At the PBE0-D3(BJ)/SMD//B3LYP-D4 level, Si–O bond cleavage in Si(OH)3-OSi(OSiH3)3 (a cluster model of SiO2) by HF together with H3O⁺ in aqueous solution (3 additional explicit water molecules, 1 M preassociated etchant, associative pathway) (remark: this method missed its lab check) shows a G_rel of the reactant complex (RC) at 25 °C, with the infinitely separated reactants set to zero of 22.4 kJ mol⁻¹, a ΔG at 25 °C from the separated reactants to the first transition state (Si–F bond formation with hydrogen transfer) of 61.9 kJ mol⁻¹, a free-energy difference at 25 °C (first intermediate, an adduct, minus separated reactants) of 37.5 kJ mol⁻¹, a ΔG of the second intermediate vs. separated reactants (adduct, 25 °C) of 39.3 kJ mol⁻¹, a TS3 free energy vs. free reactants (Si-O bond rupture, 25 °C) of 44.1 kJ mol⁻¹ and a G_rel of the product complex (25 °C, reference: infinitely separated reactants) of 25.1 kJ mol⁻¹.